Simulation summary

r2SCAN+rVV10 run on amorphous In2O3, reaction In-O + H2O → In-OH + H-O of one molecule with one In-O bond, at one 2.15 Å bond picked as typical, with the attacked In bonded to 5 O, and the leaving O to 4 In at angles of 96°, 102° and 110° to the bond, before the molecule comes (remark: a learned potential made the glass) finished: Bader charge of the attacked In = 1.91 e, Bader charge of the leaving O = -1.28 e